First-principles data

1. 1T-PtS2, lattice fixed to that of PtSe2: PBE+D3(BJ) lowest optical phonon at the zone centre (negative if imaginary) 251.0 cm⁻¹
2. SnGe3Si2N8 [Pm]: PET-MAD-S 1.6 (machine-learned potential) lowest optical phonon at the zone centre (negative if imaginary) 89.15 cm⁻¹
3. K2In2IClBr2 [P4mm]: r2SCAN lowest optical phonon at the zone centre (negative if imaginary) -25.39 cm⁻¹, mean electronic relative permittivity 4.213
4. In2PAs [P3m1]: r2SCAN lowest optical phonon at the zone centre (negative if imaginary) 30.61 cm⁻¹